When the reaction B2H6 → B2H5* + H* on Si(100)-p(2×2) (bare surface, buckled dimers) (in-plane cell area 1.18 nm²) is calculated with rev-vdW-DF2//r2SCAN+rVV10 (remark: r2SCAN+rVV10 missed its lab check on barriers; a lower path may exist; other bonds change too), the activation energy E$_a$ referenced to the adsorbed state is 0.05 eV, the apparent barrier (transition state vs. separated reactants) is -0.34 eV and the maximum barrier from a local minimum on the reaction path is 0.52 eV. We ran ωB97M-V//r2SCAN+rVV10 on the reaction O-SiMe3* + NH3 → O-H* + SiMe3(NH2) (inhibitor's displacement; following O-H* + SiMe3(NMe2) → O-SiMe3* + HNMe2; the grafted Si is bonded to one O of the surface) on hydroxylated α-Al2O3(0001), with 15.3 bridging OH per nm² (1.37 nm² cell) (remark: not checked against measurements) and found that its E$_a$ (relative to the adsorbed state) is 2.36 eV, its apparent activation energy (TS relative to the separated reactants) is 1.88 eV and its reverse activation barrier measured from the adsorbed final state is 1.92 eV. When the reaction AsH2C(CH3)3(g) → AsHC(CH3)3* + H* (dissociative adsorption) at two bonded surface atoms (bare Ge and bare Ge) on otherwise H-covered Ge(110) (1.36 nm² cell) is calculated with rev-vdW-DF2//r2SCAN+rVV10 (remark: r2SCAN+rVV10 missed its lab check on barriers), the E$_a$ (relative to the adsorbed state) is 0.73 eV, the apparent activation energy (TS relative to the separated reactants) is -0.12 eV and the reverse reaction barrier is 1.12 eV. When the reaction AsH3(g) + H* → AsH2* + H2(g) (exchange with a surface group; the two bonds swap partners) at a surface Ge atom next to Si on H-terminated Si(001)-(2×1) (in-plane supercell area 2.36 nm²) is calculated with ωB97M-V//r2SCAN+rVV10 (remark: not checked against measurements), the E$_a$ (relative to the adsorbed state) is 2.36 eV, the apparent activation energy (TS relative to the separated reactants) is 2.12 eV, the reverse activation barrier measured from the adsorbed final state is 2.60 eV and the overall reaction barrier, maximum energy rise from any state to a subsequent state, including product desorption is 2.36 eV. When the reaction HfCp(NMe2)3 → C11H22HfN3* + H* (by C-H scission; HfCp(NMe2)3 = (cyclopentadienyl)tris(dimethylamido)hafnium) at a full inhibitor layer of 1,3-dimethylimidazol-2-ylidene (bound by IMe → C5H7N2* + ½ H2; 3.4 per nm²), less one molecule per cell, on clean W(110) surface (in-plane cell area 1.48 nm²) is calculated with optB88-vdW//r2SCAN+rVV10 (remark: not checked against measurements; its electronic state is in doubt), the activation energy E$_a$ referenced to the adsorbed state is 0.63 eV. When the reaction C2H5O* + H2 → EtOH + H* at a full inhibitor layer of ethanol (bound by EtOH → C2H5O* + ½ H2; 5.7 per nm²) on clean Ru(0001) surface (in-plane cell area 1.57 nm²) is calculated with r2SCAN+rVV10 (remark: this method missed its lab check on layers' densities and losses; a barrierless path may exist; a higher saddle may lie on the way; includes a rearrangement of the surface; the adsorbed molecule has a nearly broken bond), the activation energy E$_a$ referenced to the adsorbed state is 0.23 eV. When the reaction C-H* + SiMe3(NMe2) → C-SiMe3* + HNMe2 (ligand exchange on a hydrogen-ended surface) on diamond(111), with one H on each top C atom (0.88 nm² cell) is calculated with rev-vdW-DF2//r2SCAN+rVV10 (remark: not checked against measurements; a structure isn't fully relaxed), the E$_a$ (relative to the adsorbed state) is 3.87 eV, the apparent activation energy (TS relative to the separated reactants) is 3.43 eV, the reverse activation barrier measured from the adsorbed final state is 2.34 eV and the overall reaction barrier, maximum energy rise from any state to a subsequent state, including product desorption is 3.87 eV. When the reaction Hf(NMe2)4 → Hf(NMe2)3* + NMe2* (Hf(NMe2)4 = tetrakis(dimethylamido)hafnium) on pristine TiN(100) (in-plane cell area 1.16 nm²) is calculated with r2SCAN+rVV10 (remark: this method missed its lab check on barriers; crowded by its periodic images), the activation energy E$_a$ referenced to the adsorbed state is 1.27 eV and the apparent barrier (transition state vs. separated reactants) is -1.76 eV. We ran optB88-vdW//r2SCAN+rVV10 on the reaction WCl5 → WCl4* + Cl* on bare Cu(111) (0.88 nm² cell) (remark: r2SCAN+rVV10 missed its lab check on barriers) and found that its activation energy E$_a$ referenced to the adsorbed state is 0.24 eV and its apparent barrier (transition state vs. separated reactants) is -1.69 eV. When the reaction O-Hf(C5H5)(NMe2)2* + H2O + H2O → O-Hf(C5H5)(NMe2)(OH)* + HNMe2 + H2O (co-reactant's ligand exchange; following O-H* + HfCp(NMe2)3 → O-Hf(C5H5)(NMe2)2* + HNMe2; the grafted Hf is bonded to one O of the surface) on α-cristobalite SiO2(101) with 4.9 single silanols per nm² (1.63 nm² cell) is calculated with r2SCAN+rVV10 (remark: this method missed its lab check on barriers), the E$_a$ (relative to the adsorbed state) is 0.04 eV, the apparent activation energy (TS relative to the separated reactants) is -0.65 eV, the reverse activation barrier measured from the adsorbed final state is 0.84 eV and the overall reaction barrier, maximum energy rise from any state to a subsequent state, including product desorption is 0.98 eV. When the reaction NH2* + aniline → NHPh* + NH3 (surface group's replacement) on β-Si$_3$N$_4$(10$\bar{1}$0) surface with 4.5 NH$_2$/nm² and 4.5 NH/nm² (A$_{cell}$ = 1.32 nm²) is calculated with HSE06-D3(BJ)//r2SCAN+rVV10 (remark: not checked against measurements), the forward barrier from the adsorbed state is 1.80 eV, the ΔE‡ relative to separated reactants is 0.83 eV, the E(TS) − E(adsorbed products) is 1.35 eV and the effective barrier with desorption included (largest climb from any state to a later one along the reaction path) is 1.80 eV. We ran r2SCAN+rVV10 on the reaction AsH3(g) → AsH2* + H* (dissociative adsorption; AsH2 goes to the Ga atom and H to the As atom) at two bonded surface atoms (bare Ga and bare As) on Al$_{0.5}$Ga$_{0.5}$As(110) surface without adsorbates (in-plane supercell area 1.36 nm²) (remark: this method missed its lab check on barriers; one random arrangement of the alloy) and found that its E$_a$ (relative to the adsorbed state) is 1.21 eV, its apparent activation energy (TS relative to the separated reactants) is 0.54 eV and its reverse reaction barrier is 1.24 eV. We ran rev-vdW-DF2 on r2SCAN+rVV10 geometries on the reaction In-O + H2O → In-OH + H-O of one molecule with one In-O bond in In$_2$O$_3$ with an amorphous structure (for cleavage of one 2.07 Å bond chosen for its low transition- and final-state energies, with attack on In bound to 5 O and the leaving O bridging 3 In at 90° and 143° to the cleaved bond) (remark: barely checked against measurements; a learned potential made the glass; other bonds change too; probably about 0.2 eV too low, to judge by coupled cluster on molecules; the search is unsure in glasses with a metal; includes the molecule's move from another atom, where it may react more easily; the attacked bond doesn't fully break; a higher saddle may lie on the way) and found that its activation energy relative to the molecule's lowest-energy state next to the bond is 0.14 eV. When the reaction MoCl5 → MoCl4* + Cl* at a full inhibitor layer of bis(dimethylamino)dimethylsilane (bound by SiMe2(NMe2)2 → SiC6H17N2* + ½ H2; 0.7 per nm²) on clean Co(0001) surface (in-plane cell area 1.47 nm²) is calculated with optB88-vdW//r2SCAN+rVV10 (remark: not checked against measurements; its electronic state is in doubt; other bonds change too), the activation energy E$_a$ referenced to the adsorbed state is -0.10 eV. When the reaction Hf(NMe2)4 → Hf(NMe2)3* + NMe2* (Hf(NMe2)4 = tetrakis(dimethylamido)hafnium) on amorphous InGaZnO$_4$ with 6.9 OH/nm² (in-plane cell area 1.16 nm²) is calculated with r2SCAN+rVV10 (remark: this method missed its lab check on barriers; a lower, reacted state exists; crowded by its periodic images; one patch of a glass that a learned potential made; the saddle may be that of another motion; the slab has a lower form), the activation energy E$_a$ referenced to the adsorbed state is 0.95 eV. We ran HSE06-D3(BJ)//r2SCAN+rVV10 on the reaction PH3(g) → PH2* + H* (dissociative adsorption; PH2 goes to the Si atom and H to the C atom) at an atom of a step's edge and a top atom bonded to it (bare C and bare Si) on 4H-polytype SiC, (0001) surface with bilayer steps, remaining dangling bonds terminated by H (in-plane supercell area 2.62 nm²) (remark: r2SCAN+rVV10 missed its lab check on barriers) and found that its E$_a$ (relative to the adsorbed state) is 0.70 eV, its apparent activation energy (TS relative to the separated reactants) is -0.54 eV and its reverse reaction barrier is 2.81 eV. When the reaction GeH4(g) → GeH3* + H* (dissociative adsorption) at the two atoms of one dimer (bare Si and bare Si) on clean Si(001)-2×1, with one Sb atom in the nearest like top site that isn't bonded to the site (2.36 nm² cell) is calculated with HSE06-D3(BJ)//r2SCAN+rVV10 (remark: r2SCAN+rVV10 missed its lab check on barriers), the E$_a$ (relative to the adsorbed state) is 0.33 eV, the apparent activation energy (TS relative to the separated reactants) is -0.18 eV and the reverse reaction barrier is 2.34 eV. When the reaction AsH3(g) → AsH2* + H* (dissociative adsorption) at the two atoms of one dimer (bare Si and bare Si) on clean Si(001)-2×1, with one Ga atom just under the site (2.36 nm² cell) is calculated with RPBE//r2SCAN+rVV10 (remark: r2SCAN+rVV10 missed its lab check on barriers; the adsorbed state is at another site), the E$_a$ (relative to the adsorbed state) is 0.53 eV. We ran r2SCAN on r2SCAN+rVV10 geometries on the reaction Ge-O + H2 → Ge-H + H-O of one molecule with one Ge-O bond in amorphous GeO2 (at the bond with the lowest transition state found) (remark: barely checked against measurements; a learned potential made the glass; probably about 0.2 eV too low, to judge by coupled cluster on molecules; reducing the cations instead may be far more favourable) and found that its activation energy relative to the molecule's lowest-energy state next to the bond is 1.43 eV. We ran RPBE//r2SCAN+rVV10 on the etch step *Ti + *OH + HBr(g) → *Ti-Br + H2O(g) (HBr turning OH into H2O, with its Br going to Ti; once the site has reacted with 1 HBr) on tetragonal SrTiO$_3$(001) (clean, TiO$_2$-terminated) (1.21 nm² slab cell) (remark: not checked against measurements; a barrierless path may exist; the reference surface relaxed to a lower form) and found that its activation energy E$_a$, referenced to the adsorbed state is 0.07 eV, its energy of the transition state relative to the isolated reactants is 0.06 eV, its reverse reaction barrier with the products still adsorbed is 0.74 eV and its overall activation energy with desorption included, taken as the largest climb from any state to a later one is 0.49 eV. We ran rev-vdW-DF2//r2SCAN+rVV10 on the etch step *MoOF3 + *F → MoOF4(g) (the Mo is an adatom, and takes F from the terrace) on Mo(110) whose terrace holds 0.9 F atoms per nm² (1.12 nm² slab cell) (remark: not checked against measurements; a lower path may exist; other bonds change too) and found that its forward activation energy is 0.73 eV, its reverse reaction barrier with the products still adsorbed is 0.86 eV and its overall activation energy with desorption included, taken as the largest climb from any state to a later one is 4.22 eV. We ran PBE0-D3(BJ) on r2SCAN+rVV10 geometries on the reaction Si-N + HBr → Si-Br + H-N of one molecule with one Si-N bond in hydrogenated amorphous silicon carbon nitride (SiCN:H) with 39 at.% H (model composition Si$_{36}$N$_{22}$C$_{28}$H$_{54}$) (at a representative 1.76 Å Si–N bond, attacked Si coordinated by 1 H, 1 N and 2 C, leaving N by 3 Si at 106° and 117° to the bond) (remark: barely checked against measurements; the glass is a bond-switching model; probably about 0.2 eV too low, to judge by coupled cluster on molecules; the highest of 2 saddles; next to no barrier is left with zero-point energy) and found that its activation energy relative to the molecule's lowest-energy state next to the bond is 0.02 eV. We ran HSE06-D3(BJ)//r2SCAN+rVV10 on the reaction Ge2H6(g) → GeH3* + GeH3* (dissociative adsorption) at the two atoms of one dimer (bare Si and bare Si) on hydrogen-covered Si(001)-(2×1) surface, apart from the reaction site, with one phosphorus atom directly underneath that site (in-plane supercell area 2.36 nm²) (remark: r2SCAN+rVV10 missed its lab check on barriers; a lower path may exist) and found that its E$_a$ (relative to the adsorbed state) is 0.71 eV, its apparent activation energy (TS relative to the separated reactants) is 0.06 eV and its effective energy barrier (largest climb from any state to any later state on the path) is 0.71 eV.